Calculated properties

When the reaction O-H* + RuCpEt(CO)2 → O-Ru(C5H5)(CO)2* + C2H6 (RuCpEt(CO)2 = dicarbonyl(cyclopentadienyl)(ethyl)ruthenium) on amorphous SiO₂ with 4.1 OH/nm² (1.45 nm² cell, gas at 10 Pa) is calculated with transition-state theory on ωB97M-V//r²SCAN+rVV10 (remark: r2SCAN+rVV10 missed its lab check on sticking probabilities; an approximate top, which may be no true saddle; one patch of a glass that a learned potential made; the slab has a lower form), the activation energy for reaction out of the adsorbed state from the Arrhenius equation at 250 °C is 0.96 eV, the log k (base 10, k in s⁻¹) for the surface reaction from the adsorbed state at 250 °C is 4.8, the log k_b (base 10, backward reaction, s⁻¹) at 250 °C is -3.8 and the log10 of the reactive sticking coefficient at 250 °C is -5.6.